First-principles data

hexagonal Nb4GaC3 (P6_3/mmc); DFT (r2SCAN); shear modulus G 150 GPa; Young's modulus 370 GPa